Simulation summary

When monoclinic (P21/c) Hf0.5Zr0.5O2 with Al on 3.12% of cation sites and F on 1.56% of anion sites (unstressed, disorder represented by a single Zr16Hf15AlO63F quasirandom cell) is calculated with HSE, the mean static permittivity (at fixed strain) is 17.8, the lowest principal static permittivity (at fixed strain) is 15.1, the middle principal static permittivity (at fixed strain) is 18.6 and the highest principal static permittivity (at fixed strain) is 19.9.